First-principles data

Compound & System & Theory & Remark & Shortest distance from the molecule's Mo to the surface's Si [Å] & Shortest distance from the molecule's O to the surface's Ti [Å] & Height of the precursor's Mo above the undisturbed layer's top heavy atom [Å] & Net Bader charge of the adsorbed molecule [e] \\
\hline
pristine C54-TiSi2(001) & MoO2Cl2 adsorbed on a full inhibitor layer of (dimethylamino)trimethylsilane (bound by SiMe3(NMe2) → SiC3H9* + C2H6N*; 1.3 per nm²), 1.57 nm² of surface per supercell & r2SCAN+rVV10 & the slab has a lower form & 2.40 & 1.85 & -1.5 & -2.50 \\